Simulation summary

palladium diffusion along the Σ5 (210)[001] symmetric tilt grain boundary in fcc copper
functional: PBEsol
remark: the same calculation in r2SCAN missed its lab check
activation enthalpy of diffusion in the [001] direction, including any defect formation enthalpy: 1.19 eV
activation enthalpy of diffusion in the [1-20] direction, including any defect formation enthalpy: 1.28 eV
minimum activation energy over directions, referenced to bulk diffusion: -1.02 eV
ΔQ + E_seg for the direction of lowest activation energy, with ΔQ = Qgb − Q_bulk: -1.34 eV

ruthenium diffusion along the Σ5 (210)[001] symmetric tilt grain boundary in fcc rhodium
functional: RPBE
remark: the same calculation in r2SCAN missed its lab check
activation enthalpy of diffusion in the [001] direction, including any defect formation enthalpy: 1.97 eV
activation enthalpy of diffusion in the [1-20] direction, including any defect formation enthalpy: 2.14 eV

Ga diffusion along the (10-12)[1-210] symmetric tilt grain boundary in hcp Ru
functional: r2SCAN
remark: this method missed its lab check
activation enthalpy of diffusion in the [1-210] direction, including any defect formation enthalpy: 3.51 eV
activation enthalpy of diffusion in the [10-1-1] direction, including any defect formation enthalpy: 3.93 eV

migration of H atoms through the bulk iridium lattice
functional: RPBE
remark: the same calculation in r2SCAN missed its lab check
Ea (diffusion, incl. any defect formation): 0.31 eV